DFT results

When an Al atom (bonded to 5 O at 1.82 to 2.05 Å; 3.1 Å into the amorphous Al2O3 from the electrode's outer plane) in a stack of TaN(001)/a-Al₂O₃/TaN(001) stack is calculated with PBEsol ΔSCF on r2SCAN geometries (remark: atoms' shifts narrowly missed their lab check; one small model of the interface; the stack has a lower, rebuilt form; a final state screened by an electron from the metal, up to 1 eV under the poorly screened one; the oxide's binding energies are probably too high), the Al 2p XPS peak position in binding energy (EF = 0, calibrated to one measured peak) is 76.32 eV.
When an added Al atom (bonded to 4 O at 1.75 to 1.85 Å; 0.9 Å into the orthorhombic Hf0.5Zr0.5O2 from the interface) at an O vacancy with 2 Al in place of Zr and Hf beside it (charge 0; 1.2 Å into the orthorhombic Hf0.5Zr0.5O2 from the interface) in a stack of orthorhombic Hf0.5Zr0.5O2(100) on amorphous SiO2 is calculated with r2SCAN ΔSCF on HSE06 geometries (remark: atoms' shifts narrowly missed their lab check; one small model of the interface; the alloy is an ordered stand-in), the core-level Al 2p binding energy (from the valence band maximum of orthorhombic Hf0.5Zr0.5O2, calibrated to one measured line) is 72.47 eV.